DFT results

## β-GaS (P63/mmc), +3% uniaxial strain along [11-20]
r2SCAN+D3(BJ) results
energy relative to the unstrained cell: 6.376 meV/atom
uniaxial stress, positive in tension: 3.088 GPa

## MgHg₂Zn₃Te₆ (P3m1), -3.6% strain along the [0001] axis, no transverse cell relaxation
BLYP+U results
energy relative to the unstrained cell: 9.586 meV/atom
uniaxial stress, positive in tension: -2.491 GPa

## MgCd₂WO₆ (R3), [0001], [11-20] shear strain component = +4.5%
PET-MAD-S 1.6 (machine-learned potential) results
energy relative to the unstrained cell: 4.890 meV/atom
shear stress: 3.015 GPa

## Rb3NbSeTe3 (R3m), -1.2% biaxial strain in the (0001) plane
DFT-LDA results
energy relative to the unstrained cell: 1.007 meV/atom
mean in-plane stress, positive in tension: -0.303 GPa

## MnOsAl (P4/nmm), +2% uniaxial deformation along [100]
PET-OMat-S (machine-learned potential) results
energy relative to the unstrained cell: 3.721 meV/atom
uniaxial stress, positive in tension: 4.483 GPa

## CdSe (R3m), -2% uniaxial strain along [1-100]
PET-MAD-S 1.6 (machine-learned potential) results
energy relative to the unstrained cell: 1.607 meV/atom
uniaxial stress, positive in tension: -0.857 GPa

## Sn₂PtS₃Se₃ (P3m1), -2.4% uniaxial deformation along [0001]
rVV10 results
energy relative to the unstrained cell: 1.080 meV/atom
uniaxial stress, positive in tension: -0.647 GPa

## B₂PSb (R3m), +2% uniaxial deformation along [11-20]
r²SCAN results
energy relative to the unstrained cell: 4.776 meV/atom
uniaxial stress, positive in tension: 5.063 GPa

## RbAg2RhF6 (R-3), +1.6% biaxial strain in the (11-20) plane
GGA-PBEsol results
energy relative to the unstrained cell: 1.055 meV/atom
mean in-plane stress, positive in tension: 0.640 GPa

## TiSiC2 (P-4m2), -0.5% uniaxial strain along [110]
DFT-LDA results
energy relative to the unstrained cell: 0.095 meV/atom
uniaxial stress, positive in tension: -0.368 GPa

## Li3N (Pm-3m), +1% uniaxial strain along [001]
GGA-PBEsol results
energy relative to the unstrained cell: 0.478 meV/atom
uniaxial stress, positive in tension: 1.083 GPa

## BeZnO2 (I-42d), +1% biaxial strain in the (100) plane
PET-OMAD-S+D3(BJ) (machine-learned potential) results
energy relative to the unstrained cell: 1.161 meV/atom
mean in-plane stress, positive in tension: 2.096 GPa

## CdZn₃Se₂Te₂ (Pm), ε_biax = -3.6% in the (010) plane
PET-MAD-S 1.6 (machine-learned potential) results
energy relative to the unstrained cell: 21.66 meV/atom
mean in-plane stress, positive in tension: -3.580 GPa

## NaGdSe₂ (R-3m), ε_biax = -2.4% in the (0001) plane
PET-OMat-S (machine-learned potential) results
energy relative to the unstrained cell: 9.083 meV/atom
mean in-plane stress, positive in tension: -2.295 GPa

## Al4N3P (P-43m), +0.75% biaxial strain in the (001) plane
PET-MAD-S 1.6 (machine-learned potential) results
energy relative to the unstrained cell: 1.169 meV/atom
mean in-plane stress, positive in tension: 1.929 GPa

## Ga2AlNP2 (I-4m2), -1.5% uniaxial strain along [001]
PET-OMAD-S+D3(BJ) (machine-learned potential) results
energy relative to the unstrained cell: 1.029 meV/atom
uniaxial stress, positive in tension: -1.304 GPa

## PbSnSSe (R3m), ε_biax = -2% in the (0001) plane
r²SCAN results
energy relative to the unstrained cell: 5.792 meV/atom
mean in-plane stress, positive in tension: -1.697 GPa

## RbK2ReO4 (I-4), +1.6% biaxial strain in the (001) plane
SevenNet-0 (machine-learned potential) results
energy relative to the unstrained cell: 1.420 meV/atom
mean in-plane stress, positive in tension: 0.603 GPa

## In₂Al₃N₅ (R3m), ε_biax = +1% in the (0001) plane
r²SCAN results
energy relative to the unstrained cell: 2.841 meV/atom
mean in-plane stress, positive in tension: 3.615 GPa

## greenockite (CdS), +3% strain along the [0001] axis, no transverse cell relaxation
r²SCAN results
energy relative to the unstrained cell: 5.858 meV/atom
uniaxial stress, positive in tension: 2.744 GPa

## Ge₅Si (P3m1), -0.8% uniaxial deformation along [0001]
PET-OMat-S (machine-learned potential) results
energy relative to the unstrained cell: 0.620 meV/atom
uniaxial stress, positive in tension: -1.056 GPa

## Ca₂SnSe₂S (Imm2), ε_biax = +2.25% in the (001) plane
DFT-LDA results
energy relative to the unstrained cell: 8.640 meV/atom
mean in-plane stress, positive in tension: 2.447 GPa

## CsLaTe2 (R3m), +1.2% uniaxial strain along [11-20]
GGA-PBEsol results
energy relative to the unstrained cell: 0.491 meV/atom
uniaxial stress, positive in tension: 0.372 GPa

## Cs₂SrMg₂S₄ (C2/m), ε_biax = -0.8% in the (001) plane
PBEsol+D3(BJ) results
energy relative to the unstrained cell: 0.785 meV/atom
mean in-plane stress, positive in tension: -0.582 GPa

## wurtzite MgSe (P63mc), +2% biaxial strain in the (0001) plane, other dimensions held
GGA-PBEsol results
energy relative to the unstrained cell: 6.870 meV/atom
mean in-plane stress, positive in tension: 2.023 GPa

## RbK₂H₂F (I4/mmm), ε_biax = +1.5% in the (001) plane
GGA-PBEsol results
energy relative to the unstrained cell: 1.352 meV/atom
mean in-plane stress, positive in tension: 0.633 GPa

## Cd2Zn2S3Te (R3m), -3% biaxial strain in the (0001) plane, other dimensions held
DFT-LDA results
energy relative to the unstrained cell: 19.72 meV/atom
mean in-plane stress, positive in tension: -4.818 GPa

## NaBi₂TaO₆ (R3), under biaxial strain of +3% in the (10-10) plane, other dimensions fixed
SevenNet-l3i5 (machine-learned potential) results
energy relative to the unstrained cell: 9.727 meV/atom
mean in-plane stress, positive in tension: 3.175 GPa

## 2H-WS₂ (P6₃/mmc), +1% uniaxial deformation along [1-100]
GFN1-xTB (tight binding) results
remark: doubtful: it relaxed to a cell whose proportions differ from the given one's by over 8%
energy relative to the unstrained cell: 1.015 meV/atom
uniaxial stress, positive in tension: 1.873 GPa

## CsRbOsO₂F₄ (Cm), ε_biax = -3% in the (001) plane
GGA-PBEsol results
energy relative to the unstrained cell: 5.182 meV/atom
mean in-plane stress, positive in tension: -1.588 GPa

## RbHS (P2₁/m), ε_biax = -1.5% in the (010) plane
GGA-PBEsol results
energy relative to the unstrained cell: 0.778 meV/atom
mean in-plane stress, positive in tension: -0.325 GPa

## GaAl₂B₂N₅ (Cm), [001], [010] shear strain component = +3.6%
r2SCAN+D3(BJ)-ATM results
energy relative to the unstrained cell: 6.112 meV/atom
shear stress: 6.274 GPa